According to rVV10, Mg₂VI₆ (P3̄1m) (remark: doubtful) has a conduction-band effective mass of 1.45 mₑ.

According to MACE-MPA-0 (machine-learned potential), WMoSi₄C₆ (P3m1) has a VRH shear modulus G of 110.9 GPa, an E_VRH of 277.4 GPa, an elastic stiffness constant C11 of 341.8 GPa, an elastic stiffness constant C12 of 95.89 GPa, an elastic stiffness constant C13 of 105.5 GPa and an elastic stiffness constant C33 of 372.2 GPa.

According to PET-OMAD-S (machine-learned potential), HfZr₂SnC₄ (P3m1) (remark: without LO-TO splitting) has a highest phonon wavenumber at q = 0 (without LO–TO splitting) of 649 cm^-1.

At the r2SCAN level, W2Ru3Pt3 (P-6m2) shows a mean atomic volume of 14.6 Å3/atom.

According to r2SCAN, InGa₃P₄ (P3m1) has a mean atomic volume of 21.6 Å3/atom.

At the MACE-MPA-0 (machine-learned potential) level, alpha-titanium (uniaxially strained by -1% along [112̄0]) (remark: without LO-TO splitting) shows a highest phonon wavenumber at q = 0 (without LO–TO splitting) of 116 cm^-1.

At the PBEsol level, Sr₂Cr₂OSe₂F₂ (I4/mmm) (at 12 GPa) shows a calculated energy band gap of 0.00 eV.

According to PBEsol, Ga₄As₂PSb (I4̄) has a mean atomic volume of 23.3 Å3/atom.